{"compound": "potassium sodium niobium oxide (K2NaNbO4)", "space_group": "I-4, No. 82", "system": "(100) face, 11.4 Å film", "method": "HSE06", "calculated smallest direct gap [eV]": 4.646}